DFT results

r2SCAN gives Mg4ZnO5 (I4/m, tetragonal) an atomic volume of 9.4 Å³/atom.
r2SCAN gives AgSn2Te3 (P4/mmm, tetragonal) an atomic volume of 29.4 Å³/atom.
r2SCAN gives CaZnS2 (Pna21, orthorhombic) an atomic volume of 21.2 Å³/atom.
rev-vdW-DF2 predicts that Zr2N3H2 (R-3m, rhombohedral) has an atomic volume of 10.4 Å³/atom.